Relaxed structures from a DFT study of a neutral S atom on Si's site in clean Si(001)-2×1, strained by +3.0% in its plane

They can include metastable forms and reference structures, such as a clean host or a free molecule. Learned potentials proposed many of the starting structures, and made any amorphous part.

A slab (H32SSi223), relaxed in r2SCAN+rVV10 with the first 64 atoms held:
256
Lattice="15.836 0 0 0 15.836 0 0 0 30" pbc="T T F"
H 1.154 1.98 6
H 2.805 1.98 6
H 5.113 1.98 6
H 6.764 1.98 6
H 9.072 1.98 6
H 10.723 1.98 6
H 13.031 1.98 6
H 14.682 1.98 6
H 1.154 5.939 6
H 2.805 5.939 6
H 5.113 5.939 6
H 6.764 5.939 6
H 9.072 5.939 6
H 10.723 5.939 6
H 13.031 5.939 6
H 14.682 5.939 6
H 1.154 9.898 6
H 2.805 9.898 6
H 5.113 9.898 6
H 6.764 9.898 6
H 9.072 9.898 6
H 10.723 9.898 6
H 13.031 9.898 6
H 14.682 9.898 6
H 1.154 13.857 6
H 2.805 13.857 6
H 5.113 13.857 6
H 6.764 13.857 6
H 9.072 13.857 6
H 10.723 13.857 6
H 13.031 13.857 6
H 14.682 13.857 6
Si 0 1.98 6.942
Si 3.959 1.98 6.942
Si 7.918 1.98 6.942
Si 11.877 1.98 6.942
Si 0 5.939 6.942
Si 3.959 5.939 6.942
Si 7.918 5.939 6.942
Si 11.877 5.939 6.942
Si 0 9.898 6.942
Si 3.959 9.898 6.942
Si 7.918 9.898 6.942
Si 11.877 9.898 6.942
Si 0 13.857 6.942
Si 3.959 13.857 6.942
Si 7.918 13.857 6.942
Si 11.877 13.857 6.942
Si 0 0 8.273
Si 3.959 0 8.273
Si 7.918 0 8.273
Si 11.877 0 8.273
Si 0 3.959 8.273
Si 3.959 3.959 8.273
Si 7.918 3.959 8.273
Si 11.877 3.959 8.273
Si 0 7.918 8.273
Si 3.959 7.918 8.273
Si 7.918 7.918 8.273
Si 11.877 7.918 8.273
Si 0 11.877 8.273
Si 3.959 11.877 8.273
Si 7.918 11.877 8.273
Si 11.877 11.877 8.273
Si 1.98 0 9.601
Si 5.938 0 9.604
Si 9.898 0 9.597
Si 13.857 0 9.604
Si 1.979 3.96 9.598
Si 5.938 3.959 9.604
Si 9.897 3.959 9.596
Si 13.857 3.959 9.604
Si 1.98 7.918 9.597
Si 5.938 7.918 9.603
Si 9.898 7.918 9.595
Si 13.857 7.918 9.603
Si 1.98 11.876 9.598
Si 5.938 11.877 9.604
Si 9.897 11.877 9.596
Si 13.857 11.877 9.604
Si 1.98 1.982 10.927
Si 5.937 1.98 10.935
Si 9.897 1.98 10.921
Si 13.858 1.979 10.935
Si 1.98 5.94 10.923
Si 5.938 5.939 10.934
Si 9.897 5.939 10.919
Si 13.857 5.939 10.934
Si 1.98 9.896 10.923
Si 5.938 9.897 10.934
Si 9.897 9.897 10.919
Si 13.857 9.897 10.934
Si 1.98 13.854 10.927
Si 5.937 13.856 10.935
Si 9.897 13.856 10.921
Si 13.858 13.857 10.935
Si 0.007 1.983 12.261
Si 3.953 1.983 12.262
Si 7.925 1.978 12.254
Si 11.87 1.979 12.254
Si 0.007 5.941 12.257
Si 3.952 5.941 12.257
Si 7.926 5.939 12.253
Si 11.868 5.939 12.253
Si 0.007 9.894 12.257
Si 3.952 9.895 12.257
Si 7.926 9.896 12.253
Si 11.869 9.897 12.253
Si 0.007 13.853 12.261
Si 3.953 13.853 12.262
Si 7.925 13.857 12.254
Si 11.87 13.857 12.255
Si 0.01 0 13.586
Si 3.946 0 13.586
Si 7.926 0 13.585
Si 11.863 0 13.583
Si 0.011 3.967 13.588
Si 3.952 3.967 13.59
Si 7.93 3.959 13.578
Si 11.87 3.96 13.58
Si 0.007 7.917 13.589
Si 3.948 7.918 13.589
Si 7.926 7.918 13.583
Si 11.862 7.918 13.581
Si 0.011 11.869 13.588
Si 3.952 11.869 13.59
Si 7.931 11.876 13.578
Si 11.87 11.876 13.58
Si 1.978 0 14.941
Si 5.936 0 14.888
Si 9.894 0 14.938
Si 13.853 0 14.883
Si 1.981 3.965 14.94
Si 5.948 3.969 14.89
Si 9.899 3.954 14.926
Si 13.854 3.969 14.891
Si 1.977 7.918 14.94
Si 5.941 7.918 14.893
Si 9.894 7.918 14.935
Si 13.847 7.918 14.89
Si 1.981 11.871 14.94
Si 5.949 11.867 14.89
Si 9.9 11.882 14.927
Si 13.855 11.867 14.892
Si 5.935 1.987 16.197
Si 13.861 1.984 16.195
Si 5.949 5.946 16.22
Si 13.845 5.949 16.218
Si 5.95 9.889 16.22
Si 13.845 9.886 16.219
Si 5.936 13.848 16.197
Si 13.861 13.852 16.194
Si 1.978 1.985 16.276
Si 9.898 1.983 16.275
Si 1.978 5.943 16.283
Si 9.897 5.929 16.264
Si 1.978 9.893 16.283
Si 9.897 9.906 16.264
Si 1.979 13.851 16.276
Si 9.898 13.853 16.275
Si 3.998 1.987 17.564
Si 7.872 1.989 17.558
Si 11.924 1.987 17.555
Si 15.796 1.982 17.565
Si 4.003 5.938 17.57
Si 7.904 5.938 17.583
Si 11.89 5.936 17.58
Si 15.79 5.943 17.572
Si 4.003 9.897 17.57
Si 7.905 9.899 17.584
Si 11.89 9.899 17.581
Si 15.79 9.892 17.571
Si 3.999 13.848 17.564
Si 7.873 13.847 17.559
Si 11.924 13.849 17.555
Si 15.796 13.855 17.565
Si 4.02 -0.001 18.875
Si 7.861 0 18.867
Si 11.966 0 18.866
Si 15.805 0 18.887
Si 3.988 3.963 18.903
Si 7.841 3.961 18.91
Si 11.924 3.957 18.903
Si 15.76 3.963 18.894
Si 4.053 7.917 18.889
Si 7.996 7.918 18.908
Si 11.828 7.917 18.906
Si 15.768 7.918 18.9
Si 3.989 11.872 18.902
Si 7.842 11.875 18.912
Si 11.924 11.879 18.902
Si 15.76 11.874 18.892
Si 9.915 0.002 20.021
Si 2.005 -0.001 20.095
Si 9.88 3.828 20.077
Si 1.946 3.961 20.108
Si 2.003 7.917 20.096
S 9.913 7.917 20.061
Si 1.947 11.874 20.106
Si 9.882 12.012 20.079
Si 13.886 0.001 20.33
Si 6.018 7.918 20.341
Si 13.837 11.88 20.35
Si 5.944 15.834 20.314
Si 5.912 3.959 20.353
Si 13.836 3.956 20.352
Si 13.812 7.916 20.356
Si 5.912 11.877 20.354
Si 9.925 1.885 21.337
Si 9.924 13.956 21.338
Si 1.976 1.975 21.387
Si 1.975 5.945 21.386
Si 1.974 9.89 21.384
Si 1.976 13.858 21.385
Si 5.912 1.963 21.701
Si 13.858 1.972 21.713
Si 5.898 5.948 21.718
Si 13.859 5.936 21.729
Si 5.9 9.888 21.72
Si 13.861 9.899 21.725
Si 5.91 13.87 21.703
Si 13.858 13.865 21.71
Si 9.915 5.244 21.895
Si 9.923 10.599 21.9
Si 8.048 1.978 22.822
Si 8.048 13.859 22.823
Si 3.818 1.876 22.913
Si 11.736 1.872 22.858
Si 0.127 2.068 22.907
Si 0.132 5.849 22.91
Si 3.805 6.046 22.918
Si 3.802 9.786 22.919
Si 0.131 9.978 22.903
Si 0.125 13.769 22.899
Si 3.815 13.955 22.915
Si 11.736 13.968 22.858
Si 7.941 6.003 22.991
Si 11.824 6.09 23.012
Si 7.946 9.836 22.987
Si 11.832 9.753 23.018
Si 1.003 0 23.614
Si 9.005 0 23.63
Si 2.959 3.959 23.604
Si 1.007 7.913 23.62
Si 2.948 11.874 23.604
Si 11.103 3.982 23.748
Si 8.964 7.919 23.748
Si 11.111 11.859 23.754
Si 8.798 3.989 23.858
Si 8.804 11.848 23.859
Si 0.737 3.956 24.246
Si 0.723 11.874 24.236
Si 3.228 -0.001 24.278
Si 11.23 0.003 24.301
Si 3.232 7.916 24.306
Si 11.214 7.919 24.402

A slab (H32SSi223), relaxed in r2SCAN+rVV10 with the first 64 atoms held:
256
Lattice="15.836 0 0 0 15.836 0 0 0 30" pbc="T T F"
H 1.154 1.98 6
H 2.805 1.98 6
H 5.113 1.98 6
H 6.764 1.98 6
H 9.072 1.98 6
H 10.723 1.98 6
H 13.031 1.98 6
H 14.682 1.98 6
H 1.154 5.939 6
H 2.805 5.939 6
H 5.113 5.939 6
H 6.764 5.939 6
H 9.072 5.939 6
H 10.723 5.939 6
H 13.031 5.939 6
H 14.682 5.939 6
H 1.154 9.898 6
H 2.805 9.898 6
H 5.113 9.898 6
H 6.764 9.898 6
H 9.072 9.898 6
H 10.723 9.898 6
H 13.031 9.898 6
H 14.682 9.898 6
H 1.154 13.857 6
H 2.805 13.857 6
H 5.113 13.857 6
H 6.764 13.857 6
H 9.072 13.857 6
H 10.723 13.857 6
H 13.031 13.857 6
H 14.682 13.857 6
Si 0 1.98 6.942
Si 3.959 1.98 6.942
Si 7.918 1.98 6.942
Si 11.877 1.98 6.942
Si 0 5.939 6.942
Si 3.959 5.939 6.942
Si 7.918 5.939 6.942
Si 11.877 5.939 6.942
Si 0 9.898 6.942
Si 3.959 9.898 6.942
Si 7.918 9.898 6.942
Si 11.877 9.898 6.942
Si 0 13.857 6.942
Si 3.959 13.857 6.942
Si 7.918 13.857 6.942
Si 11.877 13.857 6.942
Si 0 0 8.273
Si 3.959 0 8.273
Si 7.918 0 8.273
Si 11.877 0 8.273
Si 0 3.959 8.273
Si 3.959 3.959 8.273
Si 7.918 3.959 8.273
Si 11.877 3.959 8.273
Si 0 7.918 8.273
Si 3.959 7.918 8.273
Si 7.918 7.918 8.273
Si 11.877 7.918 8.273
Si 0 11.877 8.273
Si 3.959 11.877 8.273
Si 7.918 11.877 8.273
Si 11.877 11.877 8.273
Si 1.98 0 9.601
Si 5.938 0 9.604
Si 9.898 0 9.597
Si 13.858 0 9.604
Si 1.979 3.96 9.598
Si 5.938 3.959 9.604
Si 9.897 3.959 9.596
Si 13.857 3.959 9.604
Si 1.98 7.918 9.597
Si 5.938 7.918 9.603
Si 9.898 7.918 9.595
Si 13.857 7.918 9.603
Si 1.979 11.876 9.598
Si 5.938 11.877 9.604
Si 9.897 11.877 9.596
Si 13.857 11.877 9.604
Si 1.98 1.982 10.927
Si 5.937 1.98 10.935
Si 9.898 1.98 10.921
Si 13.858 1.98 10.935
Si 1.979 5.94 10.923
Si 5.937 5.939 10.934
Si 9.898 5.939 10.919
Si 13.857 5.939 10.934
Si 1.979 9.896 10.923
Si 5.937 9.897 10.934
Si 9.898 9.897 10.919
Si 13.857 9.897 10.934
Si 1.98 13.854 10.927
Si 5.936 13.856 10.935
Si 9.898 13.856 10.921
Si 13.858 13.856 10.935
Si 0.007 1.983 12.262
Si 3.952 1.983 12.262
Si 7.925 1.978 12.254
Si 11.871 1.979 12.254
Si 0.007 5.941 12.257
Si 3.951 5.942 12.257
Si 7.926 5.939 12.253
Si 11.869 5.939 12.253
Si 0.007 9.894 12.257
Si 3.951 9.895 12.257
Si 7.926 9.896 12.252
Si 11.869 9.897 12.253
Si 0.007 13.852 12.262
Si 3.952 13.853 12.262
Si 7.925 13.857 12.254
Si 11.87 13.857 12.254
Si 0.011 -0.001 13.586
Si 3.945 0 13.587
Si 7.926 0 13.584
Si 11.865 0 13.583
Si 0.011 3.967 13.589
Si 3.951 3.967 13.59
Si 7.929 3.959 13.578
Si 11.871 3.96 13.58
Si 0.007 7.918 13.59
Si 3.946 7.918 13.59
Si 7.926 7.918 13.582
Si 11.864 7.918 13.581
Si 0.011 11.868 13.589
Si 3.95 11.87 13.59
Si 7.929 11.876 13.578
Si 11.871 11.876 13.58
Si 1.978 0 14.943
Si 5.936 0 14.887
Si 9.895 0 14.936
Si 13.855 0 14.884
Si 1.981 3.965 14.942
Si 5.947 3.969 14.889
Si 9.9 3.954 14.924
Si 13.855 3.969 14.893
Si 1.976 7.918 14.943
Si 5.939 7.918 14.892
Si 9.895 7.918 14.932
Si 13.848 7.918 14.891
Si 1.981 11.871 14.943
Si 5.947 11.867 14.889
Si 9.9 11.882 14.924
Si 13.855 11.867 14.893
Si 5.933 1.987 16.197
Si 13.866 1.983 16.196
Si 5.945 5.947 16.218
Si 13.848 5.95 16.221
Si 5.945 9.889 16.219
Si 13.848 9.886 16.221
Si 5.932 13.849 16.197
Si 13.866 13.852 16.196
Si 1.978 1.985 16.278
Si 9.9 1.983 16.271
Si 1.977 5.943 16.286
Si 9.898 5.93 16.261
Si 1.977 9.893 16.286
Si 9.898 9.906 16.261
Si 1.978 13.851 16.279
Si 9.899 13.853 16.271
Si 3.998 1.987 17.567
Si 7.874 1.99 17.553
Si 11.926 1.985 17.552
Si 15.798 1.983 17.571
Si 4.001 5.938 17.574
Si 7.903 5.937 17.575
Si 11.89 5.937 17.579
Si 15.791 5.943 17.579
Si 4.001 9.896 17.574
Si 7.903 9.899 17.576
Si 11.89 9.899 17.579
Si 15.791 9.894 17.579
Si 3.998 13.849 17.568
Si 7.873 13.848 17.553
Si 11.926 13.849 17.552
Si 15.797 13.853 17.571
Si 4.011 0 18.88
Si 7.856 0.001 18.86
Si 11.971 -0.001 18.863
Si 15.809 0 18.892
Si 3.986 3.963 18.905
Si 7.84 3.962 18.903
Si 11.932 3.956 18.899
Si 15.771 3.963 18.901
Si 4.043 7.917 18.895
Si 7.987 7.918 18.898
Si 11.831 7.918 18.905
Si 15.771 7.919 18.907
Si 3.985 11.873 18.904
Si 7.838 11.875 18.901
Si 11.931 11.879 18.901
Si 15.77 11.874 18.903
Si 9.914 0 20.008
Si 2.002 0.001 20.112
Si 9.883 3.832 20.065
Si 1.954 3.961 20.124
Si 1.999 7.919 20.116
S 9.906 7.916 20.052
Si 1.954 11.877 20.124
Si 9.881 12.005 20.063
Si 5.943 0.002 20.309
Si 5.914 3.959 20.347
Si 6.013 7.916 20.337
Si 5.913 11.877 20.346
Si 13.889 15.834 20.328
Si 13.842 3.957 20.353
Si 13.812 7.92 20.357
Si 13.842 11.878 20.355
Si 9.928 1.887 21.324
Si 9.928 13.95 21.323
Si 1.979 1.977 21.399
Si 1.977 5.944 21.398
Si 1.975 9.894 21.399
Si 1.98 13.861 21.399
Si 5.899 1.968 21.697
Si 13.875 1.968 21.71
Si 5.891 5.944 21.716
Si 13.875 5.941 21.729
Si 5.89 9.889 21.711
Si 13.874 9.897 21.732
Si 5.9 13.87 21.693
Si 13.875 13.866 21.714
Si 9.929 5.258 21.88
Si 9.92 10.576 21.875
Si 11.744 1.869 22.846
Si 8.042 1.981 22.809
Si 8.041 13.855 22.806
Si 11.742 13.963 22.847
Si 3.816 1.883 22.923
Si 0.134 2.065 22.915
Si 0.14 5.858 22.918
Si 3.805 6.043 22.928
Si 3.806 9.791 22.924
Si 0.14 9.985 22.924
Si 0.136 13.772 22.918
Si 3.82 13.96 22.921
Si 7.948 5.993 22.977
Si 11.838 6.098 23.016
Si 11.829 9.735 23.009
Si 7.943 9.837 22.976
Si 1.01 0.002 23.602
Si 9.023 -0.001 23.599
Si 2.95 3.96 23.589
Si 1.011 7.92 23.612
Si 2.969 11.879 23.588
Si 11.115 3.986 23.746
Si 11.103 11.846 23.74
Si 8.819 3.987 23.818
Si 8.953 7.916 23.81
Si 8.809 11.845 23.814
Si 3.238 0.002 24.301
Si 11.233 -0.002 24.28
Si 0.721 3.96 24.269
Si 3.239 7.919 24.318
Si 0.744 11.882 24.268
Si 11.235 7.918 24.424

A slab (H32SSi223), relaxed in r2SCAN+rVV10 with the first 64 atoms held:
256
Lattice="15.836 0 0 0 15.836 0 0 0 30" pbc="T T F"
H 1.154 1.98 6
H 2.805 1.98 6
H 5.113 1.98 6
H 6.764 1.98 6
H 9.072 1.98 6
H 10.723 1.98 6
H 13.031 1.98 6
H 14.682 1.98 6
H 1.154 5.939 6
H 2.805 5.939 6
H 5.113 5.939 6
H 6.764 5.939 6
H 9.072 5.939 6
H 10.723 5.939 6
H 13.031 5.939 6
H 14.682 5.939 6
H 1.154 9.898 6
H 2.805 9.898 6
H 5.113 9.898 6
H 6.764 9.898 6
H 9.072 9.898 6
H 10.723 9.898 6
H 13.031 9.898 6
H 14.682 9.898 6
H 1.154 13.857 6
H 2.805 13.857 6
H 5.113 13.857 6
H 6.764 13.857 6
H 9.072 13.857 6
H 10.723 13.857 6
H 13.031 13.857 6
H 14.682 13.857 6
Si 0 1.98 6.942
Si 3.959 1.98 6.942
Si 7.918 1.98 6.942
Si 11.877 1.98 6.942
Si 0 5.939 6.942
Si 3.959 5.939 6.942
Si 7.918 5.939 6.942
Si 11.877 5.939 6.942
Si 0 9.898 6.942
Si 3.959 9.898 6.942
Si 7.918 9.898 6.942
Si 11.877 9.898 6.942
Si 0 13.857 6.942
Si 3.959 13.857 6.942
Si 7.918 13.857 6.942
Si 11.877 13.857 6.942
Si 0 0 8.273
Si 3.959 0 8.273
Si 7.918 0 8.273
Si 11.877 0 8.273
Si 0 3.959 8.273
Si 3.959 3.959 8.273
Si 7.918 3.959 8.273
Si 11.877 3.959 8.273
Si 0 7.918 8.273
Si 3.959 7.918 8.273
Si 7.918 7.918 8.273
Si 11.877 7.918 8.273
Si 0 11.877 8.273
Si 3.959 11.877 8.273
Si 7.918 11.877 8.273
Si 11.877 11.877 8.273
Si 1.98 0.001 9.599
Si 5.938 -0.001 9.603
Si 9.898 -0.001 9.595
Si 13.855 0.001 9.606
Si 1.98 3.96 9.598
Si 5.939 3.958 9.602
Si 9.898 3.958 9.595
Si 13.856 3.96 9.605
Si 1.98 7.918 9.598
Si 5.939 7.92 9.603
Si 9.897 7.92 9.595
Si 13.856 7.919 9.605
Si 1.982 11.874 9.6
Si 5.938 11.877 9.604
Si 9.898 11.878 9.596
Si 13.855 11.875 9.607
Si 1.98 1.984 10.925
Si 5.936 1.979 10.932
Si 9.899 1.979 10.918
Si 13.856 1.984 10.938
Si 1.979 5.94 10.923
Si 5.936 5.939 10.93
Si 9.899 5.939 10.916
Si 13.857 5.94 10.936
Si 1.983 9.892 10.93
Si 5.937 9.897 10.935
Si 9.898 9.897 10.921
Si 13.854 9.893 10.942
Si 1.979 13.856 10.921
Si 5.937 13.856 10.934
Si 9.899 13.856 10.92
Si 13.857 13.856 10.935
Si 7.926 1.97 12.246
Si 7.927 5.938 12.245
Si 0.008 1.981 12.259
Si 3.955 1.98 12.26
Si 11.864 1.979 12.259
Si 0.008 5.94 12.258
Si 3.953 5.941 12.256
Si 11.866 5.941 12.256
Si 0.008 9.899 12.26
Si 3.96 9.893 12.269
Si 7.926 9.906 12.251
Si 11.861 9.895 12.267
Si 0.008 13.857 12.256
Si 3.95 13.856 12.254
Si 7.926 13.855 12.252
Si 11.87 13.857 12.253
Si 0.014 0 13.583
Si 3.945 -0.001 13.583
Si 11.872 -0.001 13.583
Si 0.008 3.963 13.586
Si 3.94 3.969 13.588
Si 7.926 3.955 13.564
Si 11.87 3.968 13.586
Si 0.014 7.918 13.586
Si 3.954 7.905 13.603
Si 7.932 7.919 13.569
Si 11.869 7.907 13.6
Si 0.008 11.879 13.586
Si 3.943 11.879 13.587
Si 7.926 11.88 13.585
Si 11.865 11.88 13.586
Si 7.932 15.833 13.58
Si 1.98 0 14.938
Si 13.862 0 14.886
Si 5.951 3.931 14.878
Si 9.878 3.926 14.928
Si 1.975 3.96 14.943
Si 13.853 3.96 14.893
Si 1.982 7.925 14.946
Si 5.972 7.935 14.902
Si 9.874 7.941 14.949
Si 13.862 7.925 14.895
Si 1.975 11.883 14.94
Si 5.935 11.883 14.884
Si 9.895 11.886 14.935
Si 13.853 11.882 14.888
Si 5.94 15.826 14.876
Si 9.902 15.826 14.929
Si 5.923 1.962 16.199
Si 13.86 1.979 16.203
Si 5.901 5.919 16.173
Si 9.946 5.92 16.229
Si 13.852 5.943 16.2
Si 5.931 9.913 16.215
Si 13.861 9.906 16.207
Si 5.933 13.859 16.205
Si 13.857 13.86 16.206
Si 1.974 1.98 16.278
Si 9.909 1.961 16.277
Si 1.981 5.943 16.272
Si 1.976 9.906 16.282
Si 9.906 9.917 16.29
Si 1.976 13.861 16.281
Si 9.899 13.859 16.282
Si 7.876 1.965 17.533
S 7.866 5.875 17.525
Si 3.99 1.975 17.569
Si 11.924 1.974 17.57
Si 15.795 1.984 17.572
Si 3.997 5.945 17.6
Si 11.92 5.943 17.606
Si 15.795 5.943 17.581
Si 3.992 9.91 17.575
Si 11.925 9.91 17.575
Si 15.796 9.908 17.575
Si 7.881 9.951 17.559
Si 3.994 13.864 17.57
Si 7.875 13.874 17.56
Si 11.918 13.863 17.57
Si 15.795 13.861 17.572
Si 3.984 0.003 18.902
Si 7.844 0.008 18.902
Si 11.911 0.001 18.903
Si 15.765 0.005 18.896
Si 7.892 3.896 18.914
Si 11.961 3.949 18.899
Si 4.016 3.953 18.894
Si 15.804 3.962 18.899
Si 3.983 7.936 18.903
Si 11.925 7.937 18.906
Si 15.771 7.927 18.896
Si 4.024 11.89 18.901
Si 7.882 11.916 18.913
Si 11.948 11.889 18.902
Si 15.805 11.886 18.902
Si 7.874 8.089 19.017
Si 1.949 0.009 20.113
Si 9.869 0.009 20.102
Si 1.998 3.968 20.116
Si 9.932 3.992 20.096
Si 1.95 7.926 20.121
Si 9.906 7.905 20.135
Si 2.002 11.887 20.117
Si 9.92 11.897 20.107
Si 5.909 0.01 20.337
Si 13.835 0.009 20.343
Si 5.944 3.994 20.33
Si 13.889 3.966 20.349
Si 13.847 7.923 20.349
Si 5.956 11.894 20.344
Si 13.882 11.886 20.344
Si 5.885 7.925 20.363
Si 1.974 1.988 21.393
Si 9.868 1.987 21.373
Si 1.979 5.945 21.397
Si 9.885 5.938 21.421
Si 1.976 9.91 21.399
Si 9.859 9.929 21.397
Si 1.981 13.867 21.398
Si 9.889 13.87 21.397
Si 5.941 1.992 21.703
Si 13.855 1.988 21.716
Si 5.933 5.95 21.731
Si 13.861 5.945 21.722
Si 5.931 9.92 21.722
Si 13.865 9.906 21.714
Si 5.93 13.872 21.72
Si 13.865 13.867 21.717
Si 0.126 1.903 22.909
Si 8.037 1.918 22.896
Si 3.827 2.097 22.894
Si 11.733 2.097 22.876
Si 3.821 5.853 22.91
Si 11.753 5.853 22.91
Si 0.132 6.034 22.912
Si 8.034 6.043 22.922
Si 0.13 9.815 22.914
Si 8.029 9.805 22.915
Si 3.823 10.001 22.91
Si 11.746 9.978 22.877
Si 3.827 13.775 22.909
Si 11.754 13.79 22.893
Si 0.134 13.957 22.908
Si 8.035 13.956 22.903
Si 2.97 0.018 23.578
Si 10.866 0.023 23.562
Si 1.011 3.967 23.594
Si 8.915 3.979 23.595
Si 2.962 7.927 23.594
Si 10.844 7.914 23.555
Si 1.006 11.885 23.593
Si 8.886 11.881 23.587
Si 0.743 0.015 24.25
Si 8.648 0.021 24.222
Si 11.125 11.875 24.174
Si 3.241 3.968 24.279
Si 11.145 3.967 24.258
Si 0.733 7.924 24.261
Si 8.63 7.926 24.284
Si 3.235 11.89 24.273
